Simulation summary

Formula  Space group  System  Functional  Result
Fe3Ge  Fm-3m  (110) surface, 8.0 Å film  PBEsol+DMFT  maximum long-time d-shell magnetic moment in the paramagnetic phase 2.510 μB; largest instantaneous d-shell magnetic moment 2.735 μB
(0001)-oriented Fe4Co surface  P-3m1  film thickness 19.2 Å  PBEsol+DMFT  maximum long-time d-shell magnetic moment in the paramagnetic phase 0.801 μB; largest instantaneous d-shell magnetic moment 2.049 μB; mass enhancement m*/m 1.703
Na2MnTeO6  R3  -  PBEsol+DMFT  maximum long-time d-shell magnetic moment in the paramagnetic phase 2.978 μB; largest instantaneous d-shell magnetic moment 3.179 μB
PrMo2Si2C  P4/mmm  -  PBEsol+DMFT  maximum long-time d-shell magnetic moment in the paramagnetic phase 0.121 μB; largest instantaneous d-shell magnetic moment 1.723 μB; mass enhancement m*/m 1.102
Zn3V2O8  Cmce  Ir substituting for Zn (site 2 of 2), 1 in 6  PBEsol+DMFT  maximum long-time d-shell magnetic moment in the paramagnetic phase 0.536 μB; largest instantaneous d-shell magnetic moment 1.544 μB
MnFe5Pd2  Cmmm  cadmium replacing palladium, 1/8 substitution  PBEsol+DMFT  maximum long-time d-shell magnetic moment in the paramagnetic phase 3.759 μB; largest instantaneous d-shell magnetic moment 3.877 μB
ZrCrGe  P31m  neutral Zr-on-Cr antisite, 27-atom cell  PBEsol+DMFT  maximum long-time d-shell magnetic moment in the paramagnetic phase 2.513 μB; largest instantaneous d-shell magnetic moment 3.099 μB
Fe2RhAu5Al4  I4/mmm  -  PBEsol+DMFT  maximum long-time d-shell magnetic moment in the paramagnetic phase 2.580 μB; largest instantaneous d-shell magnetic moment 2.737 μB
VWTaC3  P3m1  Sn substituting for V, 1 in 4  PBEsol+DMFT  maximum long-time d-shell magnetic moment in the paramagnetic phase 0.399 μB; largest instantaneous d-shell magnetic moment 1.814 μB
ScFeGe  P4/nmm  neutral scandium-on-germanium antisite, 24 atoms/cell  PBEsol+DMFT  maximum long-time d-shell magnetic moment in the paramagnetic phase 1.728 μB; largest instantaneous d-shell magnetic moment 2.307 μB
Fe8Al7Pt  Cmmm  pair arrangement: intermediate  PBEsol+DMFT  maximum long-time d-shell magnetic moment in the paramagnetic phase 0.743 μB; largest instantaneous d-shell magnetic moment 1.826 μB
Hf3CrAl3Ge2  P31m  neutral aluminum vacancy, 27 atoms/cell  PBEsol+DMFT  maximum long-time d-shell magnetic moment in the paramagnetic phase 1.346 μB; largest instantaneous d-shell magnetic moment 2.390 μB
Fe4RhPt  F-43m  neutral iron-on-platinum antisite, 24 atoms/cell  PBEsol+DMFT  maximum long-time d-shell magnetic moment in the paramagnetic phase 2.695 μB; largest instantaneous d-shell magnetic moment 2.895 μB
Fe5Ga  Cmmm  (100) surface, 5.9 Å film  PBEsol+DMFT  maximum long-time d-shell magnetic moment in the paramagnetic phase 2.404 μB; largest instantaneous d-shell magnetic moment 2.681 μB
Fe3Co5Pt  Imm2  -  PBEsol+DMFT  maximum long-time d-shell magnetic moment in the paramagnetic phase 1.789 μB; largest instantaneous d-shell magnetic moment 2.388 μB; mass enhancement m*/m 2.956
Mn2FeAs  F-43m  neutral manganese vacancy (next to 4 Fe and 4 Mn), 32 atoms/cell  PBEsol+DMFT  maximum long-time d-shell magnetic moment in the paramagnetic phase 2.729 μB; largest instantaneous d-shell magnetic moment 3.045 μB